DFT results

Measurements on AgGaS2 (I-42d) find a formation enthalpy of -302.8 kJ/mol (298 K, EMF). Calculations on AgGaS2 (silver thiogallate) (space group No. 26) with HSE06 yield a formation enthalpy of -0.63 eV atom⁻¹.